DFT results

compound & symmetry & experiment & method & remark & result \\
\hline
rock-salt barium monoselenide & Fm3̄m & zone-centre LO phonon 156 cm⁻¹ & revPBE & - & top Γ-point phonon frequency ν_max with the long-range dipole-dipole (LO-TO) correction 161 cm^-1; LO(Γ) frequency 161 cm^-1 \\
tetragonal HgCl (mercury monochloride) & I4/mmm & - & r²SCAN+rVV10 & - & top Γ-point phonon frequency ν_max with the long-range dipole-dipole (LO-TO) correction 276 cm^-1 \\
delafossite copper indium oxide & R3̄m & - & r²SCAN+D3 & - & top Γ-point phonon frequency ν_max with the long-range dipole-dipole (LO-TO) correction 724 cm^-1 \\
delafossite copper(I) chromite & - & - & LDA & - & top Γ-point phonon frequency ν_max with the long-range dipole-dipole (LO-TO) correction 761 cm^-1 \\
scheelite lithium yttrium tetrafluoride & - & - & B3LYP & - & top Γ-point phonon frequency ν_max with the long-range dipole-dipole (LO-TO) correction 567 cm^-1 \\
zinc-blende copper monoiodide & - & zone-centre LO phonon 147 cm⁻¹ (zinc blende, 190 K, Raman) & LDA & - & top Γ-point phonon frequency ν_max with the long-range dipole-dipole (LO-TO) correction 165 cm^-1; LO(Γ) frequency 165 cm^-1 \\
rhombohedral Ba₃V₂O₈ (barium orthovanadate) & R3̄m & - & B3LYP & - & top Γ-point phonon frequency ν_max with the long-range dipole-dipole (LO-TO) correction 940 cm^-1 \\
rock-salt columbium carbide & Fm3̄m & - & PBE+D3 & the same as without the splitting, since it is a metal in PBE+D3 & top Γ-point phonon frequency ν_max with the long-range dipole-dipole (LO-TO) correction 542 cm^-1 \\
molybdite (molybdic anhydride) & - & - & PBE & it relaxed far from the starting structure & top Γ-point phonon frequency ν_max with the long-range dipole-dipole (LO-TO) correction 1024 cm^-1 \\
scheelite-type barium tungsten oxide & - & - & LDA & - & top Γ-point phonon frequency ν_max with the long-range dipole-dipole (LO-TO) correction 932 cm^-1 \\
cubic boron monophosphide & - & zone-centre LO phonon 103.4 meV, or 834 cm⁻¹ (zincblende, 300 K, Raman), zone-centre TO phonon 24.6 THz & r²SCAN, harmonic & - & top Γ-point phonon frequency ν_max with the long-range dipole-dipole (LO-TO) correction 822 cm^-1; TO phonon frequency at Γ 818 cm^-1 \\
rock-salt lithium chloride & Fm3̄m & zone-centre LO phonon 398 cm⁻¹ (NaCl type, infrared reflectivity oscillator fit) & LDA & - & top Γ-point phonon frequency ν_max with the long-range dipole-dipole (LO-TO) correction 412 cm^-1; LO(Γ) frequency 412 cm^-1 \\
stibnite diantimony trisulfide & Pnma & - & HSE06 & - & top Γ-point phonon frequency ν_max with the long-range dipole-dipole (LO-TO) correction 364 cm^-1 \\
T′-neodymium copper oxide & I4/mmm & - & r²SCAN+U & with HSE06's ε∞ & top Γ-point phonon frequency ν_max with the long-range dipole-dipole (LO-TO) correction 620 cm^-1 \\
rock-salt muriate of potash & Fm3̄m & zone-centre LO phonon 212 cm⁻¹ (NaCl structure, electric-field-induced Raman) & r²SCAN+D4 & - & top Γ-point phonon frequency ν_max with the long-range dipole-dipole (LO-TO) correction 213 cm^-1; LO(Γ) frequency 213 cm^-1 \\
YAG (yttrium aluminium garnet) & Ia3̄d & - & revPBE & - & top Γ-point phonon frequency ν_max with the long-range dipole-dipole (LO-TO) correction 818 cm^-1 \\
InTi₂C MAX phase & - & - & PBE+D3 & the same as without the splitting, since it is a metal in PBE+D3 & top Γ-point phonon frequency ν_max with the long-range dipole-dipole (LO-TO) correction 650 cm^-1 \\
tetragonal strontium tungsten oxide & - & - & HSE06 & - & top Γ-point phonon frequency ν_max with the long-range dipole-dipole (LO-TO) correction 955 cm^-1 \\
wurtzite beryllium monoxide & P6₃mc & zone-centre LO phonon 1085 cm⁻¹ (wurtzite, single crystal, A1) & r²SCAN+D3 & - & top Γ-point phonon frequency ν_max with the long-range dipole-dipole (LO-TO) correction 1123 cm^-1 \\
Na2Ti3O7 & P21/m & - & PBE & - & top Γ-point phonon frequency ν_max with the long-range dipole-dipole (LO-TO) correction 911 cm^-1 \\
geikielite (magnesium titanium trioxide) & R3̄ & - & PBE0 & - & top Γ-point phonon frequency ν_max with the long-range dipole-dipole (LO-TO) correction 834 cm^-1 \\
cubic strontium difluoride & Fm3̄m & zone-centre LO phonon 383 cm⁻¹ (300 K) & r²SCAN+D3 & - & top Γ-point phonon frequency ν_max with the long-range dipole-dipole (LO-TO) correction 392 cm^-1; LO(Γ) frequency 392 cm^-1 \\
inverse spinel diiron nickel tetraoxide & Imma & - & r²SCAN+D4 & with HSE06's ε∞ & top Γ-point phonon frequency ν_max with the long-range dipole-dipole (LO-TO) correction 697 cm^-1 \\
1T-titanium(IV) selenide & - & - & AM05 & the same as without the splitting, since it is a metal in AM05 & top Γ-point phonon frequency ν_max with the long-range dipole-dipole (LO-TO) correction 297 cm^-1 \\
chalcopyrite CuInS2 & I-42d & - & HSEsol & - & top Γ-point phonon frequency ν_max with the long-range dipole-dipole (LO-TO) correction 357 cm^-1 \\
B1 rubidium fluoride & - & zone-centre LO phonon 286 cm⁻¹ (infrared reflectivity oscillator fit) & r²SCANh & - & top Γ-point phonon frequency ν_max with the long-range dipole-dipole (LO-TO) correction 276 cm^-1; LO(Γ) frequency 276 cm^-1 \\
c-boron monoarsenide & - & zone-centre LO phonon 714 cm⁻¹ (zinc blende, Raman scattering) & HSE06 & - & top Γ-point phonon frequency ν_max with the long-range dipole-dipole (LO-TO) correction 721 cm^-1; LO(Γ) frequency 721 cm^-1 \\
KF & Fm-3m & zone-centre LO phonon 330 cm⁻¹ & HSEsol & - & top Γ-point phonon frequency ν_max with the long-range dipole-dipole (LO-TO) correction 325 cm^-1; LO(Γ) frequency 325 cm^-1 \\
rutile MnF2 & P42/mnm & - & r²SCAN+U, harmonic & with Born charges and ε∞ in PBEsol+U & top Γ-point phonon frequency ν_max with the long-range dipole-dipole (LO-TO) correction 487 cm^-1 \\
orthorhombic Cs₂SO₄ (cesium sulphate) & Pnma & - & r²SCANh & - & top Γ-point phonon frequency ν_max with the long-range dipole-dipole (LO-TO) correction 1175 cm^-1 \\
zinc-blende indium monophosphide & - & zone-centre LO phonon 345 cm⁻¹ (zincblende) & PBEsol & - & top Γ-point phonon frequency ν_max with the long-range dipole-dipole (LO-TO) correction 331 cm^-1; LO(Γ) frequency 331 cm^-1 \\
trigonal BiTeI (bismuth tellurium iodide) & P3m1 & - & PBEsol & - & top Γ-point phonon frequency ν_max with the long-range dipole-dipole (LO-TO) correction 152 cm^-1 \\